DFT results

PBEsol predicts that Sr₆SSe₃Te₂ (C2/m) (remark: doubtful) has an electron effective mass of 0.36 m_e. HSE06 gives Ba₂Mg₃CdSb₄ (C222) an electron effective mass of 0.28 m_e. OFR2 predicts that Rb2CaCd2O4 (C2/m) has an electron effective mass of 0.41 m_e. PBEsol gives LaLuNb₂O₈ (I4̄) (remark: doubtful: two programs disagree under PBEsol) an electron effective mass of 3.68 m_e. r²SCAN+D4 gives CsAuZnTeSe (C2/m) an electron effective mass of 0.33 m_e. PBEsol gives LiZnAs (P6₃/mmc) an electron effective mass of 0.09 m_e. r²SCAN-L predicts that Al₄PAs₃ (P4̄m2) has an electron effective mass of 0.33 m_e. r2SCAN gives SrRhO₆I (P312) an electron effective mass of 0.95 m_e. LDA+U predicts that CuTaO₃ (R3̄c) has an electron effective mass of 0.54 m_e. WC predicts that CaAg2S2 (P-3m1) has an electron effective mass of 0.14 m_e. r2SCAN gives MgCdSi₂As₄ (I4̄) an electron effective mass of 0.23 m_e. HISS+SOC gives Zn2SeTe (P3m1) an electron effective mass of 0.15 m_e. r2SCAN predicts that Pb₄Mg₃Se₂Te₅ (R3m) has an electron effective mass of 0.66 m_e. r2SCAN predicts that Ag₃AuTeSe (R3) has an electron effective mass of 0.25 m_e. HSE06 predicts that MgZn₂Cd₃Se₃Te₃ (Cm) has an electron effective mass of 0.14 m_e. rev-vdW-DF2 gives ScInN₂ (Pmma) an electron effective mass of 0.24 m_e. AM05 predicts that LiCd₂AlS₄ (I4̄2m) has an electron effective mass of 0.23 m_e. r²SCAN+SOC gives AgAuCdSiS₄ (I4̄) an electron effective mass of 0.18 m_e. LDA predicts that Sc2Al2GeO8 (C2/m) has an electron effective mass of 0.58 m_e. r²SCAN+rVV10 predicts that WMo₃Te₈ (Imm2) (remark: doubtful) has an electron effective mass of 0.50 m_e. PBEsol predicts that MgGe2Zn2O5 (R3m) has an electron effective mass of 0.88 m_e. PBEsol gives NaSrTlCl6 (P312) an electron effective mass of 0.62 m_e. PBEsol gives BaCaBiF (P4/nmm) an electron effective mass of 0.72 m_e. WC gives CsRb₃Te₂ (P4̄m2) an electron effective mass of 0.31 m_e. r2SCAN predicts that Al4GeSnO10 (Amm2) has an electron effective mass of 0.43 m_e. r2SCAN predicts that Ba₂CuO₂F (R3̄m) has an electron effective mass of 1.16 m_e. r2SCAN gives Cs2RbPF6 (Fm-3m) (remark: doubtful) an electron effective mass of 1.14 m_e. r²SCAN+rVV10+SOC predicts that K₂CaCdSb₂ (P4̄m2) has an electron effective mass of 0.14 m_e. rMGGAC gives BeHgS2 (I-42d) an electron effective mass of 0.28 m_e. r2SCAN gives Na₃TaSeS₃ (Cm) an electron effective mass of 1.12 m_e. PBEsol predicts that BaZnOTe (P3m1) has an electron effective mass of 0.16 m_e. PBEsol gives Mg₆CdO₇ (Immm) an electron effective mass of 0.36 m_e.